When Cd3Hg2S2Se4Zn [P1] is calculated with SG4, the HgZn2SSe2–HgCd2SSe2 mixing energy (Cm endmembers as reference) is 2.560 meV/atom.